r²SCAN, quasi-harmonic to first order run on hexagonal FeInO3 (space group P6_3/mmc, #194) finished: average linear CTE at room temperature (r2SCAN) = 5.9 10⁻⁶/K, linear thermal expansivity α averaged from 300 K to 1000 K using the r2SCAN meta-GGA = 7.3 10⁻⁶/K, mode-averaged Grüneisen parameter at room temperature calculated with the r²SCAN functional = 1.16, r2SCAN thermal pressure coefficient at room temperature = 3.22 MPa/K
r²SCAN, quasi-harmonic to first order run on Heusler Fe2TiSi finished: average linear CTE at room temperature (r2SCAN) = 6.52 10⁻⁶/K, linear thermal expansivity α averaged from 300 K to 1000 K using the r2SCAN meta-GGA = 7.4 10⁻⁶/K, mode-averaged Grüneisen parameter at room temperature calculated with the r²SCAN functional = 1.56, r2SCAN thermal pressure coefficient at room temperature = 4.83 MPa/K
r²SCAN, quasi-harmonic to first order run on ZnScGaO4 (space group R3m, #160) finished: average linear CTE at room temperature (r2SCAN) = 5.4 10⁻⁶/K, linear thermal expansivity α averaged from 300 K to 1000 K using the r2SCAN meta-GGA = 7.0 10⁻⁶/K, mode-averaged Grüneisen parameter at room temperature calculated with the r²SCAN functional = 1.05, r2SCAN thermal pressure coefficient at room temperature = 2.95 MPa/K
r²SCAN, quasi-harmonic to first order run on HgTi3N2 (space group P63/mmc) finished: average linear CTE at room temperature (r2SCAN) = 7.98 10⁻⁶/K, linear thermal expansivity α averaged from 300 K to 1000 K using the r2SCAN meta-GGA = 9.1 10⁻⁶/K, mode-averaged Grüneisen parameter at room temperature calculated with the r²SCAN functional = 1.60, r2SCAN thermal pressure coefficient at room temperature = 4.25 MPa/K
r²SCAN, quasi-harmonic to first order run on V2GaC (space group P6_3/mmc, #194) finished: average linear CTE at room temperature (r2SCAN) = 7.5 10⁻⁶/K, linear thermal expansivity α averaged from 300 K to 1000 K using the r2SCAN meta-GGA = 8.66 10⁻⁶/K, mode-averaged Grüneisen parameter at room temperature calculated with the r²SCAN functional = 1.47, r2SCAN thermal pressure coefficient at room temperature = 4.11 MPa/K
r²SCAN, quasi-harmonic to first order run on La2Al2Pb3 (space group C2/m, #12) finished: average linear CTE at room temperature (r2SCAN) = 15.66 10⁻⁶/K, linear thermal expansivity α averaged from 300 K to 1000 K using the r2SCAN meta-GGA = 16.1 10⁻⁶/K, mode-averaged Grüneisen parameter at room temperature calculated with the r²SCAN functional = 1.70, r2SCAN thermal pressure coefficient at room temperature = 2.37 MPa/K
r²SCAN, quasi-harmonic to first order run on rock-salt titanium mononitride (space group Fm-3m, #225) finished: average linear CTE at room temperature (r2SCAN) = 7.0 10⁻⁶/K, linear thermal expansivity α averaged from 300 K to 1000 K using the r2SCAN meta-GGA = 8.63 10⁻⁶/K, mode-averaged Grüneisen parameter at room temperature calculated with the r²SCAN functional = 1.85, r2SCAN thermal pressure coefficient at room temperature = 6.02 MPa/K [measured: linear thermal expansion coefficient 9.35 10⁻⁶/K (298 to 1373 K)]
r²SCAN, quasi-harmonic to first order run on ScAlB3 (space group R-3m) finished: average linear CTE at room temperature (r2SCAN) = 7.7 10⁻⁶/K, linear thermal expansivity α averaged from 300 K to 1000 K using the r2SCAN meta-GGA = 9.8 10⁻⁶/K, mode-averaged Grüneisen parameter at room temperature calculated with the r²SCAN functional = 1.43, r2SCAN thermal pressure coefficient at room temperature = 3.84 MPa/K
r²SCAN, quasi-harmonic to first order run on CaCu5-type ThNi5 finished: average linear CTE at room temperature (r2SCAN) = 9.73 10⁻⁶/K, linear thermal expansivity α averaged from 300 K to 1000 K using the r2SCAN meta-GGA = 10.3 10⁻⁶/K, mode-averaged Grüneisen parameter at room temperature calculated with the r²SCAN functional = 1.71, r2SCAN thermal pressure coefficient at room temperature = 4.94 MPa/K
r²SCAN, quasi-harmonic to first order run on palladosilicide (palladium silicide) finished: average linear CTE at room temperature (r2SCAN) = 14.49 10⁻⁶/K, linear thermal expansivity α averaged from 300 K to 1000 K using the r2SCAN meta-GGA = 15.1 10⁻⁶/K, mode-averaged Grüneisen parameter at room temperature calculated with the r²SCAN functional = 2.95, r2SCAN thermal pressure coefficient at room temperature = 8.03 MPa/K [measured: linear thermal expansion coefficient 15.5 10⁻⁶/K]
r²SCAN, quasi-harmonic to first order run on epsilon-tantalum mononitride (space group P-62m, #189) finished: average linear CTE at room temperature (r2SCAN) = 4.1 10⁻⁶/K, linear thermal expansivity α averaged from 300 K to 1000 K using the r2SCAN meta-GGA = 5.17 10⁻⁶/K, mode-averaged Grüneisen parameter at room temperature calculated with the r²SCAN functional = 1.49, r2SCAN thermal pressure coefficient at room temperature = 3.91 MPa/K [measured: linear thermal expansion coefficient 3.2 10⁻⁶/K (ε, hexagonal)]
r²SCAN, quasi-harmonic to first order run on BaInO3 (space group Pm-3m, #221) finished: average linear CTE at room temperature (r2SCAN) = 16.61 10⁻⁶/K, linear thermal expansivity α averaged from 300 K to 1000 K using the r2SCAN meta-GGA = 18.0 10⁻⁶/K, mode-averaged Grüneisen parameter at room temperature calculated with the r²SCAN functional = 2.29, r2SCAN thermal pressure coefficient at room temperature = 5.59 MPa/K
r²SCAN, quasi-harmonic to first order run on Zr4GeSi3 (space group P21/m) finished: average linear CTE at room temperature (r2SCAN) = 7.9 10⁻⁶/K, linear thermal expansivity α averaged from 300 K to 1000 K using the r2SCAN meta-GGA = 8.58 10⁻⁶/K, mode-averaged Grüneisen parameter at room temperature calculated with the r²SCAN functional = 1.62, r2SCAN thermal pressure coefficient at room temperature = 3.35 MPa/K
r²SCAN, quasi-harmonic to first order run on Gd3MgO (space group Pm-3m) finished: average linear CTE at room temperature (r2SCAN) = 12.9 10⁻⁶/K, linear thermal expansivity α averaged from 300 K to 1000 K using the r2SCAN meta-GGA = 13.85 10⁻⁶/K, mode-averaged Grüneisen parameter at room temperature calculated with the r²SCAN functional = 1.47, r2SCAN thermal pressure coefficient at room temperature = 2.50 MPa/K
r²SCAN, quasi-harmonic to first order run on Nb2Pt (space group P4_2/mnm, #136) finished: average linear CTE at room temperature (r2SCAN) = 7.1 10⁻⁶/K, linear thermal expansivity α averaged from 300 K to 1000 K using the r2SCAN meta-GGA = 7.4 10⁻⁶/K, mode-averaged Grüneisen parameter at room temperature calculated with the r²SCAN functional = 2.02, r2SCAN thermal pressure coefficient at room temperature = 4.80 MPa/K
r²SCAN, quasi-harmonic to first order run on TmB2C2 (space group P4/mbm, #127) finished: average linear CTE at room temperature (r2SCAN) = 6.52 10⁻⁶/K, linear thermal expansivity α averaged from 300 K to 1000 K using the r2SCAN meta-GGA = 8.0 10⁻⁶/K, mode-averaged Grüneisen parameter at room temperature calculated with the r²SCAN functional = 1.32, r2SCAN thermal pressure coefficient at room temperature = 3.21 MPa/K